Simulation summary

lithium nickel iron oxide (Li5Ni2Fe5O12) in No. 10 by r²SCAN+U -> mass density 4.73 g/cm^3, energy above the lowest-energy combination of other phases 28 meV atom⁻¹
ilmenite-type TiSnO3 in R-3 by HSE06+D3 -> formation energy -2.41 eV atom⁻¹
MgFeIr in P4mm by DFT (r2SCAN) -> compression modulus 144 GPa
calcium tin fluoride (CaSnF6) in No. 225 by r²SCAN+rVV10 -> formation energy -3.34 eV atom⁻¹